r2SCAN run on WLuO4Cl (P-1), (10-1) surface finished: VBM depth below vacuum = 7.29 eV
HSE06 run on Mo2HfO8 (P4/nnc) finished: computed minimum direct energy gap = 4.65 eV, computed band gap including spin-orbit coupling = 4.53 eV
r2SCAN run on Nb4Ta3B4C4 (Immm) finished: K0 = 305 GPa
r2SCAN run on La3Y2Pt3 (P63/mcm) finished: cell volume per atom = 26.4 Å^3/atom